Calculated properties

* adsorbed CH3CNH on Pt(111): rev-vdW-DF2 shortest C–Pt bond length between adsorbate and surface 1.98 Å, shortest N–Pt bond length between adsorbate and surface 2.04 Å, C–H bond length in the adsorbate 1.10 Å, d_C–C of the adsorbed species 1.49 Å, C–N bond length in the adsorbate 1.29 Å, N–H bond length in the adsorbate 1.03 Å